{"formula": "amorphous oxide with a metal composition of In:Ga:Zn = 3:1:2", "case": "hydroxyl's O at an O vacancy holding two H (charge +2)", "xc": "HSE06 ΔSCF on r²SCAN geometries", "remark": "a learned potential made the glass; some sites include a lasting rearrangement of the glass", "O 1s binding energy shift scatter (1σ, 5 sites) [eV]": 0.41}
{"formula": "reaction Al(N(CH3)2)(acac)* → Al(N(CH3)2)* + acac* on Al-terminated RuAl(100)", "case": "acac: acetylacetonate", "xc": "r²SCAN+rVV10//rev-vdW-DF2", "remark": "this method puts whole depositions too far uphill", "reaction energy with each species adsorbed separately [eV]": 2.00}